Computed values

Q: What does r2SCAN give for titanium interstitial in amorphous HfSiO₄ (charge state +3, ground-state site in each structural model, averaged over models) (remark: a learned potential made the glass)?
A: The Ti Bader charge is 2.03 e and the total magnetisation is 1 μB.

Task: estimate the r²SCAN on r²SCAN+rVV10 geometries result for a surface Ti atom (bonded to 5 O, and to O of the adsorbate; 1.5 Å below the adsorbate-free surface's top heavy atom) beside intact adsorbed EtCOOH on hydroxyl-covered anatase TiO₂(001) with a terminal OH density of 4.7 × 10¹⁴ cm⁻² (0.78 nm⁻² coverage) (remark: the real surface's full reconstruction is left out).
Answer: ground-state Bader charge of Ti 2.37 e and Bader charge of Ti with the core hole (hole charge included) 2.16 e

Q: What does r2SCAN give for the point defect Ti_Si in ruthenium monosilicide (RuSi) (space group Pm3̄m, No. 221)?
A: The net Bader charge of titanium is 1.47 e, the Ti magnetic moment is 0 μB, the defect relaxation volume is 3.2 Å³, the nearest Ti–Ru separation is 2.57 Å and the nearest Ti–Si separation is 2.90 Å.

Q: What does r²SCAN on r²SCAN+rVV10 geometries give for a surface Ti atom (bonded to 7 Si, and to 5 C of the adsorbate; 0.4 Å above the adsorbate-free surface's top heavy atom) beside reacted TiCp(NMe2)3 (split into C6H18N3Ti (on Si and Ti) and C5H5 (on Ti)) on pristine (001) facet of C54-type TiSi₂ (0.64 nm⁻² coverage) (remark: the thin slab distorts; the surface is metastable, as it has a lower form; other products may be lower)?
A: The ground-state Bader charge of Ti is 1.38 e and the Bader charge of Ti with the core hole (hole charge included) is 0.98 e.

Q: What does r²SCAN on r²SCAN+rVV10 geometries give for a surface Ti atom (bonded to H and 5 N; 0.1 Å below the adsorbate-free surface's top heavy atom) beside reacted SiH3Cl (split into SiH3 (on N and Ti) and Cl (on Ti)) on bare TiN(100) (coverage 0.86 per nm²) (remark: other products may be lower)?
A: The ground-state Bader charge of Ti is 1.79 e and the Bader charge of Ti with the core hole (hole charge included) is 1.42 e.

Task: estimate the r²SCAN on r²SCAN+rVV10 geometries result for a Ti atom (in C4H12O4Ti; bonded to 4 O, and to O of the surface) of reacted Ti(OMe)4 (turned into C4H13O5Ti (with OH from the slab, on Si)) on Si(100)-(2×1) with one OH and one H coadsorbed on each dimer in a non-alternating arrangement along the row (0.85 nm⁻² coverage) (remark: the surface is metastable, as it has a lower form; other products may be lower; less sure, as electrons probably drifted into a level that the hole pulls down).
Answer: Bader charge of Ti with the core hole (hole charge included) 2.00 e and Bader electrons gained by the adsorbate upon core-hole creation (overestimates the charge transfer) 0.59